First-principles data

Q: What does DFT (r2SCAN) give for a neutral N interstitial in Hf4NbN4 in I4/m (36-atom cell, from the pure elements) (remark: doubtful)?
A: The defect formation energy is -2.65 eV.

Task: estimate the DFT-PBEsol result for the neutral point defect Mg_Sc in cubic magnesium scandium nitride (Mg₂Sc₆N) in No. 225 (36-atom cell, μ_i = μ_i(pure element)).
Answer: defect formation energy 0.44 eV

Q: What does AM05 give for a neutral Al-on-Cu antisite (next to 3 Ag and 9 Cu) in Ag3Cu2Al3 in P3m1 (32-atom cell, from the pure elements) (remark: doubtful: it includes the strain energy of another functional's geometry)?
A: The defect formation energy is -0.90 eV.

Task: estimate the r2SCAN+SOC result for the neutral point defect Vac_Pt (6-fold site) in hexagonal strontium platinum boride (SrPt₄B) in No. 191 (36-atom cell, μ_i = μ_i(pure element)).
Answer: defect formation energy 0.69 eV